M-phase (P21/c) ZrO2 (-101) film with 8 layers of metal ions and vacuum on both sides, with 3 NH3 taken up on each face per 35 Å² cell | r²SCAN+rVV10 (remark: not checked against measurements) | average Bader charge per cation in cation layer 1 from each surface, both sides averaged 2.63 e | average Bader charge per cation in cation layer 2 from each surface, both sides averaged 2.68 e | average Bader charge per cation in cation layer 3 from each surface, both sides averaged 2.67 e | average Bader charge per cation in cation layer 4 from each surface, both sides averaged 2.67 e
a free-standing (100) film of 6 cation layers cut from cubic (fluorite, Fm-3m) CeO2, with 1 × (O replaced by 2 F) on each face per 29 Å² cell | r²SCAN+rVV10 (remark: not checked against measurements) | average Bader charge per cation in cation layer 1 from each surface, both sides averaged 2.42 e | average Bader charge per cation in cation layer 2 from each surface, both sides averaged 2.38 e | average Bader charge per cation in cation layer 3 from each surface, both sides averaged 2.38 e